InGaZnO4 (amorphous, low density, 5.53 g/cm³), O atom (bonded to 3 Ga; 2.99 Å from the defect) at interstitial H (charge -1; as H on metal; nearest metals Zn at 1.6 Å, Ga at 2.0 Å, Zn at 3.0 Å, Zn at 3.1 Å and In at 3.2 Å) by LAK on r²SCAN geometries (remark: such values missed their lab check; a learned potential made the glass; usually not the lowest form at this charge) -> ¹⁷O quadrupole coupling C_Q (eQV_zz/h) 5.41 MHz